{"formula": "Mg₃Cu₂Zn", "sg": "Cmmm, #65", "case": "at the lattice parameters of Mg₃Au₂Zn", "xc": "PBEsol", "D(E) averaged from about 0.2 eV below to about 0.2 eV above EF [states/eV per atom]": 0.312, "free-carrier plasma energy averaged over all directions [eV]": 7.832, "orientationally averaged ρλ figure of merit [10⁻¹⁶ Ω m²]": 9.516}
{"formula": "Ag₂Zn₂In₂TeSe₅", "sg": "P1, #1", "xc": "PBEsol", "V/N [A^3/atom]": 26.5}